Calculated properties

Formula & Method & Remark & RPBE dissociative adsorption energy of CO (adjacent fragments) [eV] \\
\hline
inverse perovskite Yb$_{3}$PbO(1 0 0) surface & RPBE & on the YbPb side of (100), C next to Pb and Yb, O to Yb & -1.27 \\